DFT results

| Compound | System | Functional | Remark | Result |
|---|---|---|---|---|
| amorphous In-Zn-O with In:Zn = 1:2 | Zn atom (bonded to 4 O; 3.75 Å from the defect) at an O vacancy holding one H (charge +1; as H on metal; the missing O was bonded to 2 In and 1 Zn; nearest metals Zn at 1.8 Å, In at 2.0 Å, In at 2.3 Å, In at 3.2 Å and Zn at 3.5 Å) | r²SCAN | such values missed their lab check; a learned potential made the glass | C_Q(⁶⁷Zn) 19.0 MHz; η$_Q$ 0.19 |
| a-In–Ga–Zn–O with cation ratio In:Ga:Zn = 2:1:3 | Zn atom (bonded to 4 O; 3.48 Å from the defect) at an O vacancy (charge 0; the missing O was bonded to 3 In and 1 Zn; nearest metals Zn at 1.9 Å, In at 1.9 Å, In at 2.1 Å, In at 2.3 Å and Ga at 3.3 Å) | LAK on r2SCAN geometries | such values missed their lab check; a learned potential made the glass | C_Q(⁶⁷Zn) 34.4 MHz |
| amorphous In-Ga-Zn oxide (In:Ga:Zn = 1:4:1) | Zn atom (bonded to 4 O; 2.56 Å from the defect) at an O vacancy holding two H (charge +2; as one H on metal and a hydroxyl; the missing O was bonded to 2 Ga and 1 Zn; nearest metals Ga at 1.8 Å, Ga at 1.9 Å, Zn at 2.6 Å, Ga at 2.9 Å and Ga at 3.7 Å) | LAK on r2SCAN geometries | such values missed their lab check; a learned potential made the glass | C_Q(⁶⁷Zn) 26.6 MHz |
| amorphous In-Ga-Zn oxide (In:Ga:Zn = 1:3:6) | Zn atom (bonded to 4 O; 3.68 Å from the defect) at an O vacancy with one H 3.6 Å away (charge -1; as H on metal; the missing O was bonded to 4 Zn; the metals nearest to the vacant site are Zn at 1.6 Å, In at 1.6 Å, Zn at 1.9 Å, Zn at 3.3 Å and Zn at 3.5 Å) | r²SCAN | such values missed their lab check; a learned potential made the glass; metals trap two of the electrons, and in HSE06 such forms are almost never as stable as charge +1 | C_Q(⁶⁷Zn) 12.1 MHz; η$_Q$ 0.35 |
| a-In–Ga–Zn–O with cation ratio In:Ga:Zn = 2:1:2 | Zn atom (bonded to 4 O; 3.98 Å from the defect) at an O vacancy holding one H (charge +1; as H on metal; the missing O was bonded to 2 In and 1 Ga; nearest metals In at 2.0 Å, Ga at 2.0 Å, In at 2.1 Å, Ga at 3.2 Å and Zn at 3.6 Å) | LAK on r2SCAN geometries | such values missed their lab check; a learned potential made the glass; includes a lasting rearrangement of the glass | C_Q(⁶⁷Zn) 28.8 MHz |
| a-In–Ga–Zn–O with cation ratio In:Ga:Zn = 2:3:1 | Zn atom (bonded to 4 O; 2.82 Å from the defect) at an O vacancy holding two H (charge 0; as two H on metals; the missing O was bonded to 1 In, 2 Ga and 1 Zn; nearest metals Ga at 2.0 Å, Ga at 2.2 Å, In at 2.3 Å, Zn at 2.8 Å and Ga at 3.4 Å) | r²SCAN | such values missed their lab check; a learned potential made the glass | C_Q(⁶⁷Zn) 46.2 MHz; η$_Q$ 0.49 |
| amorphous In-Ga-Zn oxide (In:Ga:Zn = 3:2:1) | Zn atom (bonded to 4 O at 1.89 to 1.95 Å), defect-free, quenched sample 8 | HSE06 on r2SCAN geometries | such values missed their lab check; a learned potential made the glass | C_Q(⁶⁷Zn) 16.9 MHz |
| amorphous In-Ga-Zn oxide (In:Ga:Zn = 3:1:1) | Zn atom (bonded to 5 O; to 4 O without the defect; 3.76 Å from the defect) at an O vacancy holding one H (charge -1; as H on metal; the missing O was bonded to 2 In and 2 Zn; nearest metals Zn at 1.8 Å, Zn at 1.9 Å, In at 2.1 Å, In at 2.6 Å and Zn at 3.7 Å) | HSE06 on r2SCAN geometries | such values missed their lab check; a learned potential made the glass; it may ionize in a larger cell; metals trap two of the electrons, and in HSE06 such forms are almost never as stable as charge +1; the sign means little, as η is near 1 | C_Q(⁶⁷Zn) -17.9 MHz |
| amorphous In-Zn-O with In:Zn = 1:5 | Zn atom (bonded to 3 O; to 4 O without the defect; 2.33 Å from the defect) at an O vacancy (charge 0; the missing O was bonded to 1 In and 3 Zn; nearest metals Zn at 1.6 Å, Zn at 2.1 Å, Zn at 2.3 Å, In at 2.6 Å and Zn at 3.3 Å) | HSE06 on r2SCAN geometries | such values missed their lab check; a learned potential made the glass | C_Q(⁶⁷Zn) 53.3 MHz |
| a-In–Ga–Zn–O with cation ratio In:Ga:Zn = 5:1:6 | Zn atom (bonded to 4 O at 1.94 to 2.01 Å), defect-free, melt-quenched sample 7 | HSE06 on r2SCAN geometries | such values missed their lab check; a learned potential made the glass | C_Q(⁶⁷Zn) -12.0 MHz |
| a-In–Ga–Zn–O with cation ratio In:Ga:Zn = 1:2:1 | Zn atom (neighbours O at 1.93, 1.93, 2.07, 2.09 and 2.26 Å; nearest metal Ga at 2.93 Å; 2.7 Å from the defect) at interstitial H (charge +1; as a hydroxyl; nearest metals In at 2.6 Å, Zn at 2.7 Å, In at 2.8 Å, Zn at 2.9 Å and In at 3.0 Å) | HSE06 on r2SCAN geometries | such values missed their lab check; a learned potential made the glass | C_Q(⁶⁷Zn) -24.1 MHz; η$_Q$ 0.79 |
| amorphous Ga-Zn-O with Ga:Zn = 1:5 | Zn atom (bonded to 4 O; 3.76 Å from the defect) at interstitial H (charge -1; as H on metal; nearest metals Zn at 1.6 Å, Zn at 1.7 Å, Zn at 2.8 Å, Zn at 3.1 Å and Zn at 3.2 Å) | r²SCAN | such values missed their lab check; a learned potential made the glass; usually not the lowest form at this charge; includes a lasting rearrangement of the glass | C_Q(⁶⁷Zn) 45.3 MHz; η$_Q$ 0.46 |
| amorphous In-Zn oxide (In:Zn = 2:1) | Zn atom (neighbours O at 2.05, 2.10, 2.10 and 2.23 Å; H at 1.70 Å; nearest metal Zn at 2.80 Å; 1.7 Å from the defect) at an O vacancy holding one H (charge -1; as H on metal; the missing O was bonded to 2 In and 1 Zn; nearest metals In at 1.4 Å, In at 2.0 Å, Zn at 3.1 Å, Zn at 3.2 Å and In at 3.7 Å) | LAK on r2SCAN geometries | such values missed their lab check; a learned potential made the glass; metals trap two of the electrons, and in HSE06 such forms are almost never as stable as charge +1; includes a lasting rearrangement of the glass; the sign means little, as η is near 1 | C_Q(⁶⁷Zn) -9.6 MHz; η$_Q$ 0.99 |
| amorphous Ga-Zn oxide (Ga:Zn = 1:2) | Zn atom (bonded to 4 O at 1.93 to 1.98 Å), defect-free, quenched sample 3 | r²SCAN | such values missed their lab check; a learned potential made the glass | C_Q(⁶⁷Zn) -15.6 MHz; η$_Q$ 0.45 |
| amorphous Ga-Zn oxide (Ga:Zn = 2:1) | Zn atom (bonded to 3 O; to 4 O without the defect; 2.44 Å from the defect) at an O vacancy holding one H (charge +1; as H on metal; the missing O was bonded to 2 Ga and 1 Zn; nearest metals Ga at 2.1 Å, Zn at 2.4 Å, Ga at 2.5 Å, Ga at 2.6 Å and Zn at 3.2 Å) | r²SCAN | such values missed their lab check; a learned potential made the glass | C_Q(⁶⁷Zn) 53.5 MHz; η$_Q$ 0.37 |
| amorphous In-Zn-O with In:Zn = 5:1 | Zn atom (bonded to 4 O; 3.72 Å from the defect) at an O vacancy holding one H (charge +1; as H on metal; the missing O was bonded to 3 In; nearest metals In at 1.9 Å, In at 2.0 Å, In at 2.1 Å, In at 3.6 Å and In at 3.7 Å) | HSE06 on r2SCAN geometries | such values missed their lab check; a learned potential made the glass | C_Q(⁶⁷Zn) 18.8 MHz |
| amorphous Ga-Zn oxide (Ga:Zn = 5:1) | Zn atom (bonded to 5 O; 3.90 Å from the defect) at an O vacancy (charge +2; the missing O was bonded to 3 Ga; nearest metals Ga at 2.6 Å, Ga at 2.7 Å, Ga at 2.8 Å, Ga at 3.0 Å and Ga at 3.4 Å) | r²SCAN | such values missed their lab check; a learned potential made the glass | C_Q(⁶⁷Zn) -20.1 MHz; η$_Q$ 0.51 |
| a-In–Ga–Zn–O with cation ratio In:Ga:Zn = 1:3:2 | Zn atom (bonded to 4 O; 2.23 Å from the defect) at an O vacancy (charge +2; the missing O was bonded to 2 In, 1 Ga and 1 Zn; nearest metals Zn at 2.2 Å, In at 2.3 Å, In at 2.3 Å, Ga at 2.9 Å and Ga at 3.2 Å) | HSE06 on r2SCAN geometries | such values missed their lab check; a learned potential made the glass | C_Q(⁶⁷Zn) -22.9 MHz |
| amorphous In-Zn-O with In:Zn = 1:1 | Zn atom (bonded to 4 O; 3.29 Å from the defect) at an O vacancy with one H 4.1 Å away (charge -1; as H on metal; the missing O was bonded to 2 In and 2 Zn; the metals nearest to the vacant site are Zn at 1.6 Å, In at 1.8 Å, In at 2.5 Å, In at 3.1 Å and Zn at 3.3 Å) | r²SCAN | such values missed their lab check; a learned potential made the glass; metals trap two of the electrons, and in HSE06 such forms are almost never as stable as charge +1 | C_Q(⁶⁷Zn) 27.4 MHz; η$_Q$ 0.42 |
| amorphous Ga-Zn oxide (Ga:Zn = 1:1) | Zn atom (bonded to 4 O at 1.87 to 1.99 Å), defect-free, quenched sample 6 | HSE06 on r2SCAN geometries | such values missed their lab check; a learned potential made the glass | C_Q(⁶⁷Zn) -17.0 MHz |
| amorphous In-Zn-O with In:Zn = 1:3 | Zn atom (with a share of the trapped electrons; neighbours O at 2.06 and 2.08 Å; H at 1.60 Å; nearest metal Zn at 2.61 Å; 1.48 Å from the defect) at an O vacancy with one H 2.5 Å away (charge -1; as H on metal; the missing O was bonded to 1 In and 3 Zn; the metals nearest to the vacant site are Zn at 1.5 Å, Zn at 1.7 Å, In at 2.1 Å, Zn at 2.1 Å and Zn at 3.1 Å) | r²SCAN | such values missed their lab check; a learned potential made the glass; it may ionize in a larger cell; metals trap two of the electrons, and in HSE06 such forms are almost never as stable as charge +1; the sign means little, as η is near 1 | C_Q(⁶⁷Zn) -18.2 MHz; η$_Q$ 0.98 |